Calculated properties

Compound & Space group & Case & Theory & Remark & Gallium-69 contact hyperfine constant [MHz] & ⁶⁹Ga anisotropic hyperfine parameter b (A∥ = a + 2b) [MHz] \\
\hline
wurtzite GaN & P63mc & Re on Ga's site, charge +3, spin 1/2, about Cs symmetry, nucleus: Ga with 4 N at 1.91 to 2.05 Å, 3.28 Å from the atom with the most spin, mean of 4 alike & PBEsol on HSE06 geometries & the isotropic part lacks core polarization & 70.9 & 6.52 \\